Calculated properties

crystal	case	theory	remark	infrared intensity (per cell, field normal to the surface) [km/mol]
α-cristobalite SiO2(101) with 4.9 single silanols per nm²	band of the O-H stretch of OH bonded to Hf (the 3rd highest in wavenumber of 3 such; one mode per cell) at the reacting site before the step Hf-O-H* + InMe3 → Hf-O-InMe2* + CH4 (earlier: HfCl4 binds at O-H and loses Cl as HCl, then H2O replaces the grafted group's Cl with OH, releasing HCl (three times)), 1.6 nm² cell	PBEsol	not checked against measurements	23